Task: estimate the r²SCAN+rVV10 result for a lone Nb adatom at a square-microfaceted A step on Os(0001).
Answer: first-neighbor distance to Os at the foot of the step 2.53 Å, net Bader charge at the bottom of the step 1.11 e and magnitude of the Hirshfeld-partitioned spin moment at the step foot 0.00 μ_B